Calculated properties

crystal, space group, case, method, remark, result, observed
Ba2GaBi5, I4mm, "Al_Ga, on 1 of 4 sublattice sites", optB88-vdW, doubtful, density of states within about 0.4 eV of the Fermi level 0.518 states/eV per atom, -
ordered Mg0.5Hg0.5Te, Pmn21, -, PET-OMAD-S (machine-learned potential), -, shear modulus (Hill average) 8.68 GPa; Young's modulus (Hill average) 24.13 GPa; Poisson's ratio (Hill average) 0.391; longitudinal speed of sound in a polycrystal 2.868 km/s; transverse speed of sound in a polycrystal 1.216 km/s; elastic Debye temperature 126.4 K, -
Zr3NbGa2C2, P3m1, "V_Ga (q = 0) (next to 6 Ga, 3 Nb and 3 Zr), vs. pure elements, 32 atoms/cell", r2SCAN, -, defect formation energy 2.83 eV, -
ordered Ga2Se1.5Te1.5, Cm, "(010) surface, 6.1 Å thick film", r2SCAN, -, ionization potential 5.66 eV, -
Sr4O3F2, C2/m, "(010) surface, 7.2 Å thick film", HSEsol, -, electron affinity 1.17 eV, -
Y4Pd3Cu, Pmm2, "neutral Y vacancy (next to 1 Cu and 6 Pd), 32-atom cell, from the pure elements", PBEsol, -, defect formation energy 3.32 eV, -
TiNiAl3, Cmcm, -, MACE-MPA-0 (machine-learned potential), doubtful: it relaxed to a cell whose proportions differ from the given one's by over 8%, energy of formation -0.28 eV per atom, -
MgLa3Bi5, P63/mcm, -, r2SCAN, -, density of states within about 0.4 eV of the Fermi level 0.566 states/eV per atom, -
YLuO3, R-3, "(0001) surface, 14.9 Å thick film", r2SCAN, -, electron affinity 0.77 eV, -
Sc3RhCo2, P4/mmm, -, N12, -, largest spin moment on one atom 0.000 μB, -
ordered Ta0.5Nb0.5Mo0.5W0.5Se4, Pm, -, vdW-DF2, doubtful: it includes the strain energy of another functional's geometry, energy of mixing from Nb2MoWSe8 and Ta2MoWSe8 in the Pm structure -2.330 meV/atom, -
Ca2LaTaO6, R-3, "Mo substituting for Ta, 1 in 7", r2SCAN, -, lattice constant a 5.928 Å; lattice constant c 14.20 Å; mean distance from the doped site to its 6 nearest neighbours 1.982 Å; change in volume per atom -0.334 %, -
ordered Sn0.25Ge0.75Se0.875Te0.125, Pm, "V_Ge (q = 0) (site 6 of 6), vs. pure elements, 32 atoms/cell", rev-vdW-DF2, doubtful: it includes the strain energy of another functional's geometry, defect formation energy 1.67 eV, -
Pd3Zn2O8, C2/m, "Zn_Pd (q = 0) (site 1 of 2), 26 atoms per supercell", mBEEF, -, net spin moment of the cell 1.988 μB; largest spin moment on one atom 0.174 μB, -
YSc2InN4, P2/m, "V_N (q = 0) (next to 2 In, 3 Sc and 1 Y), vs. pure elements, 32 atoms/cell", PBEsol, -, defect formation energy 2.42 eV, -
CuTa2O6 (copper(II) tantalate), P-1, -, r2SCAN, not the ground state, lattice constant a 3.851 Å; lattice constant b 5.157 Å; lattice constant c 6.447 Å, -
HfCo4Ge6, I-42m, "(001) surface, 4.3 Å thick film", PBEsol, -, surface energy 1.68 J/m², -
IrNiCu5, Cm, -, r2SCAN, -, density of states within about 0.4 eV of the Fermi level 0.656 states/eV per atom, -
AgCu2GaS4, I-42m, "Cl substituting for S, 1 in 16", PBEsol+DMFT, -, largest lasting moment of a d shell in the paramagnet 0.030 μB; largest instantaneous moment of a d shell 0.458 μB, -
ScW, P4/nmm, "(110) surface, 9.1 Å thick film", PBEsol, -, density of states within about 0.2 eV of the Fermi level 1.154 states/eV per atom, -
Cs2GeAs2, Ibam, "Te_As, on 1 of 12 sublattice sites", PBEsol, -, net spin moment of the cell 1 μB; largest spin moment on one atom 0.086 μB, -
hexagonal titanium diboride, -, -, PBEsol+DMFT, -, largest lasting moment of a d shell in the paramagnet 0.014 μB; largest instantaneous moment of a d shell 1.551 μB, -
ordered Hf0.5Zr0.5SnS4, C2/m, -, r2SCAN, -, energy of formation -1.09 eV per atom, -
CrAl2, I41/amd, "(001) surface, 11.5 Å thick film", r2SCAN, -, density of states within about 0.2 eV of the Fermi level 0.448 states/eV per atom; spin polarisation near the Fermi level -0.03 %; largest spin moment on one atom 3.575 μB, -
Si3Ge2Sn, I-4m2, "V_Sn (q = 0), 30 atoms per supercell", TM, -, calculated gap between filled and empty levels 0.000 eV, -
Au8In2SnPbSb4, Cmmm, -, BEEF-vdW, -, density of states within about 0.4 eV of the Fermi level 0.440 states/eV per atom, -
Ti3AlCN, P-3m1, -, r2SCAN, -, lattice constant a 3.038 Å; lattice constant c 18.49 Å, -
wurtzite HgTe, P63mc, -, r2SCAN, -, bulk modulus 39 GPa, HgTe (4-coordinated): bulk modulus 42.3 GPa
YPtAu2, I4/mmm, "(100) surface, 8.1 Å thick film", r2SCAN, -, mean distance to the nearest neighbour 2.881 Å; distance between the film's outermost nuclei 6.269 Å; shortest distance between two atoms 2.787 Å, -
Zr5Ge3, Fmmm, -, r2SCAN, -, lattice constant a 10.04 Å; lattice constant b 10.05 Å; lattice constant c 12.54 Å, -
NiTi, Pnma, -, LDA, -, density of states within about 0.2 eV of the Fermi level 1.025 states/eV per atom, -
WRuCu2Al6, C2, "Au_Cu (14-fold site), on 1 of 6 sublattice sites", HSE06, -, substitution energy -0.47 eV, -